DFT results

Within rVV10, Hf1 S4 Sn1 (P3m1) (+3% [1-100] uniaxial strain) is found to have a theoretical minimum direct energy gap of 1.485 eV.
Within r2SCAN+rVV10, SnPbZn2SeTe3 (Pm) (on the lattice of SnPbCd2SeTe3) is found to have a theoretical band gap of 0.59 eV.
Within rev-vdW-DF2, N3 Nb2 Zr1 (R32) (remark: doubtful: it includes the strain energy of another functional's geometry) is found to have a formation enthalpy of -1.53 eV atom⁻¹.
Within r2SCAN meta-GGA, Ga1 In1 K2 O4 (P2/m) is found to have a minimum optical phonon frequency ω_min at the Γ point (imaginary modes negative) of 108.8 cm^-1, an orientationally averaged electronic relative permittivity εr,∞ of 3.563 and a n∞ (orientational average) of 1.888.